DFT results

gaseous NbF2Cl3⁺ (doublet, cation of: trichlorodifluoroniobium) was studied in ωB97X-D3(BJ), where its widest Cl–Nb–F angle equals 141 deg and its F–Nb–F angle equals 98 deg.